Calculated properties

rev-vdW-DF2 gives the dissociation of adsorbed CHCH2CH2C into adsorbed CCH2CH2C and H on Ru(0001) (remark: not checked against measurements) an energy of reaction with all species adsorbed separately of -0.45 eV. rev-vdW-DF2 gives the dissociation of adsorbed CH3CH2CH2 into adsorbed CH3CHCH2 and H on Mo(110) (remark: not checked against measurements) an energy of reaction with all species adsorbed separately of -0.50 eV.